First-principles data

1. AgNiPdSn (space group Amm2): vdW-DF-cx volume 15.8 Å³ per atom
2. Ge₆SSe₃Te₂ (space group C2/m): LDA formation energy -0.15 eV per atom
3. Rb₃K₃Au₂O₂ (space group P4̄m2), -2.4% [110] uniaxial strain: SevenNet-l3i5 (machine-learned potential) volume 32.4 Å³ per atom
4. PbSi₂ (space group I4̄m2): PBE (remark: without LO-TO splitting) highest zone-center phonon 397 cm⁻¹